{"formula": "Cs2Cu2CrTe4", "sg": "C2/m, #12", "xc": "PBEsol+DMFT", "long-time d-shell moment in the paramagnet (maximum over sites) [μ_B]": 3.525, "maximum equal-time d-shell moment [μ_B]": 3.716}
{"formula": "In3Bi3Se7S", "sg": "R3m, #160", "case": "+2.25% biaxial strain in the (11-20) plane", "xc": "DFT-PBEsol", "volume per atom [Å^3/atom]": 29.9}
{"formula": "Ta2Fe3Ni4", "sg": "C2/m", "xc": "SevenNet-l3i5 (machine-learned potential)", "bulk modulus K [GPa]": 161}
{"formula": "B2 cobalt monosilicide", "case": "+1% uniaxial strain along [111]", "xc": "OFR2", "calculated band-gap energy [eV]": 0.00}